Ta<sub>5</sub>Si<sub>3</sub> contact to AlGaN<sub>2</sub>(0001) | r2SCAN with HSE06 band edges (remark: this method failed its lab check) | Φ<sub>Bn</sub> 1.93 eV | Φ<sub>Bp</sub> 2.25 eV
interfacial Ge occupying Al or Ga lattice sites in the AlAs/GaAs(001) heterostructure, 1.56 x 10^14 cm^-2 | r2SCAN | E(solute at interface) − E(solute in bulk GaAs) -0.03 eV | E(solute at interface) − E(solute in bulk AlAs) -0.01 eV | impurity energy difference (AlAs bulk minus GaAs bulk) -0.02 eV
P4<sub>1</sub>2<sub>1</sub>2 SiO<sub>2</sub>(001) on a P4<sub>2</sub>/mnm MoO<sub>2</sub>(001) substrate | r2SCAN+rVV10 (remark: this method missed its lab check) | film ε<sub>∞</sub>,zz (z along the surface normal) 2.25
ζ-Fe2N-type W<sub>2</sub>C(111)–Tl(0001) interface | r2SCAN+rVV10 | interfacial cleavage energy 1.90 J/m2 | work of adhesion (capped at twice the metal surface energy) 0.94 J/m2 | contact angle 0 degrees | equilibrium interfacial distance d<sub>0</sub> 1.82 Å
Pm-3m HfIr<sub>3</sub>(111) on a P-3m1 HfS<sub>2</sub>(0001) substrate | r2SCAN+rVV10 | minimum atom–atom distance between film and substrate 2.29 Å | interface dipole -0.26 eV
I41/amd YSi2(103) on F-43m BP(110) | r2SCAN+rVV10 (remark: this method failed a lab check: work of separation) | work of separation (WoS) 1.60 J/m2
P6<sub>3</sub>/mmc CuS(0001) on a R-3m RbTbSe<sub>2</sub>(0001) substrate | r2SCAN+rVV10 | minimum atom–atom distance between film and substrate 3.21 Å | interface dipole 3.40 eV
P6<sub>3</sub>/mmc Ti<sub>3</sub>AlC<sub>2</sub>(0001) on an I4/mcm V<sub>5</sub>Si<sub>3</sub>(101) substrate | r2SCAN+rVV10 | work of separation (WoS) 4.22 J/m2 | minimum atom–atom distance between film and substrate 2.46 Å | ΔΦ (film relative to the substrate) 0.46 eV
interface between a-TiO<sub>2</sub> and 3C-SiC | r2SCAN with hybrid band edges (remark: a learned potential made the glass; this method failed its lab check) | electron tunneling barrier 0.637 eV | hole tunneling barrier 1.802 eV
P2<sub>1</sub> HfZrO<sub>4</sub>(10-2) [ferroelectric hafnia (210)] on a Pnna SnWO<sub>4</sub>(010) substrate | r2SCAN+rVV10 | work of separation (WoS) 0.96 J/m2 | minimum atom–atom distance between film and substrate 2.08 Å | interface dipole 0.50 eV
monolayer SnSe on Tl(10-10) | r2SCAN+rVV10 with HSE06 band edges (remark: this method failed a lab check: a barrier's change between two contacts, against spectra) | Φ<sub>Bn</sub> 0.503 eV | Φ<sub>Bp</sub> 1.043 eV
R-3m Ti<sub>5</sub>Al<sub>2</sub>C<sub>3</sub>(0001) on a Pnma BaCu<sub>2</sub>Se<sub>2</sub>(100) substrate | r2SCAN+rVV10 | minimum atom–atom distance between film and substrate 2.49 Å | interface dipole 0.17 eV
a-ZrO<sub>2</sub> with a largely disordered BaRu overlayer, interfacial oxygen 2 nm⁻² | r2SCAN (remark: a learned potential made the glass) | workfunction of the detached gate metal 2.540 eV | unrelaxed W<sub>ad</sub> 3.137 J/m2
interface between a-Ge<sub>0.5</sub>Hf<sub>0.5</sub>O<sub>1.45</sub>N<sub>0.36</sub> and GaN | dielectric-dependent PBE0 (remark: a learned potential made the glass) | calculated insulator band gap 5.040 eV
a-HfSiO<sub>4</sub> with a crystalline MoC overlayer, interfacial oxygen 4.5 nm⁻² | r2SCAN with HSE06 band edges (remark: a learned potential made the glass; doubtful) | Φ<sub>Bp</sub> 4.256 eV
Hf<sub>5</sub>Ga<sub>3</sub> contact to 3C-SiC(110) | r2SCAN | interfacial energy γ 1.81 J/m2
Fm-3m NdN(100) on an I4/m Ba<sub>2</sub>CaWO<sub>6</sub>(001) substrate | r2SCAN+rVV10 | work of separation (WoS) 1.24 J/m2 | minimum atom–atom distance between film and substrate 1.99 Å | interface dipole -0.78 eV
P-4m2 AlInP<sub>2</sub>(100) [zincblende (110)]/R-3c AlF<sub>3</sub>(10-14) | r2SCAN+rVV10 with HSE06 band edges | E<sub>v</sub>(film) - E<sub>v</sub>(substrate) 6.63 eV | E<sub>c</sub>(film) - E<sub>c</sub>(substrate) -1.93 eV
GaAs0.125Sb0.875/In0.875Ga0.125As0.5625Sb0.4375 on GaSb(001) | HSE06 + SOC | E<sub>c</sub>(second layer) - E<sub>c</sub>(first layer) -0.482 eV | E<sub>v</sub>(first layer) - E<sub>v</sub>(second layer) 0.142 eV | calculated bandgap of the first layer 0.438 eV | calculated bandgap of the second layer 0.098 eV
amorphous SiO<sub>2</sub>/largely crystalline HfO<sub>2</sub> with a layer of Ba-Gd oxide containing 75% Ba and 25% Gd | r2SCAN with HSE06's opening (remark: a learned potential made the glass; 4f levels left out) | calculated band gap of the slab 4.658 eV
cubic perovskite-type SrVO<sub>3</sub>(110)–Cu(001) interface | r2SCAN+rVV10 | interfacial cleavage energy 1.14 J/m2 | work of adhesion (capped at twice the metal surface energy) 1.14 J/m2 | contact angle 116 degrees | equilibrium interfacial distance d<sub>0</sub> 1.58 Å
Si<sub>0.75</sub>Ge<sub>0.25</sub>/Si(001) interface containing Li interstitials, 1.69 x 10^14 cm^-2 | r2SCAN (remark: the alloy is an ordered stand-in) | E(impurity at interface) − E(impurity in bulk Si) -0.06 eV | E(solute at interface) − E(solute in bulk Si<sub>0.75</sub>Ge<sub>0.25</sub>) 0.01 eV | impurity energy in bulk Si<sub>0.75</sub>Ge<sub>0.25</sub> relative to bulk silicon -0.07 eV
interface between a-Y<sub>2</sub>O<sub>3</sub> and Si | r2SCAN (remark: a learned potential made the glass; this method failed its lab check) | insulator density 4.997 g/cm3 | ion-clamped dielectric constant of the insulator 3.810
Fm-3m Mg<sub>2</sub>Si(111) on a Fm-3m CaF<sub>2</sub>(111) substrate | r2SCAN+rVV10 | work of separation (WoS) 0.46 J/m2 | minimum atom–atom distance between film and substrate 2.05 Å | interface dipole 1.15 eV
Fm-3m SrF<sub>2</sub>(111) on a single-layer MoS<sub>2</sub> substrate | r2SCAN+rVV10 (remark: this method missed its lab check) | film's out-of-plane static permittivity 6.39
RuAl(110) contact to single-layer SnS | r2SCAN+rVV10 with HSE06 band edges (remark: this method failed a lab check: a barrier's change between two contacts, against spectra) | Φ<sub>Bn</sub> 0.997 eV | Φ<sub>Bp</sub> 1.141 eV
Ag(111) contact to single-layer WSSe (Se side down) | r2SCAN+rVV10 | work per unit area to rigidly separate the interface 0.607 J/m2 | monolayer–substrate separation 2.893 Å | WF of the contact 4.617 eV | change in vacuum level upon adsorption of the 2D material 0.117 eV
interface of Cd<sub>0.9375</sub>Mg<sub>0.0625</sub>S<sub>0.1875</sub>Se<sub>0.6875</sub>Te<sub>0.125</sub> with CdSe, (001) orientation, at the in-plane lattice constant of GaSb | HSE06 + SOC | E<sub>c</sub>(second layer) - E<sub>c</sub>(first layer) -0.122 eV | E<sub>v</sub>(first layer) - E<sub>v</sub>(second layer) 0.110 eV | calculated bandgap of the first layer 1.400 eV | calculated bandgap of the second layer 1.388 eV
In0.625Ga0.375Sb/InAs0.5Sb0.5 on In0.3125Ga0.6875Sb(001) | HSE06 + SOC | E<sub>c</sub>(second layer) - E<sub>c</sub>(first layer) -0.398 eV | E<sub>v</sub>(first layer) - E<sub>v</sub>(second layer) 0.288 eV | calculated bandgap of the first layer 0.183 eV | calculated bandgap of the second layer 0.073 eV
interface of AlGaN (18.75% Al) with AlGaN (81.25% Al), (0001) orientation, at the in-plane lattice constant of GaN | HSE06 + SOC (remark: this method failed a lab check: barrier for holes) | E<sub>v</sub>(first layer) - E<sub>v</sub>(second layer) 0.295 eV
I-42d AgGaSe<sub>2</sub>(110)/I-42d MgGeAs<sub>2</sub>(110) | r2SCAN+rVV10 with HSE06 band edges (remark: not checked against measurements) | E<sub>v</sub>(film) - E<sub>v</sub>(substrate) -0.37 eV | E<sub>c</sub>(film) - E<sub>c</sub>(substrate) -0.49 eV
Fm-3m AgBr(100)/R-3m Ba<sub>3</sub>As<sub>2</sub>O<sub>8</sub>(0001) | r2SCAN+rVV10 with HSE06 band edges | E<sub>v</sub>(film) - E<sub>v</sub>(substrate) 1.86 eV | E<sub>c</sub>(film) - E<sub>c</sub>(substrate) -2.47 eV